Simulation summary

| crystal | space group | case | functional | theoretical Kane energy at the minimum direct band gap [eV] |
|---|---|---|---|---|
| LiH₂PO₄·H₂O | P1, triclinic | gap: HSE06, wavelength: 589, thickness: 500 | r2SCAN+D4 | 0.06 |
| Rb₂KMoF₆ | Fm-3m, cubic | gap: HSE06, wavelength: 589, thickness: 500 | r²SCAN | 0.00 |